bare Ru(0001) surface, reaction HfCl4 → HfCl3* + Cl* at a full inhibitor layer of CF3C2H4SH (bound by CF3C2H4SH → C3H4SF3* + ½ H2; 5.7 per nm²), less one molecule per cell,, 1.57 nm² supercell; r2SCAN+rVV10 (remark: the inhibitors move aside, over an unknown barrier; the reference layer relaxed to a lower form); TS bond length of the reacting Hf–Cl pair: 3.03 angstrom; TS bond length of the reacting Hf–Ru pair: 2.70 angstrom; TS bond length of the reacting Cl–Ru pair: 2.38 angstrom
bare W(110) surface, reaction HfCl4 → HfCl3* + Cl* at a full inhibitor layer of (dimethylamino)dimethyl(3,3,3-trifluoropropyl)silane (bound by SiMe2(C2H4CF3)(NMe2) → SiC6H13NF3* + CH3*; 1.3 per nm²), less one molecule per cell,, 1.48 nm² supercell; r2SCAN+rVV10; TS bond length of the reacting Hf–Cl pair: 3.23 angstrom; TS bond length of the reacting Cl–W pair: 2.67 angstrom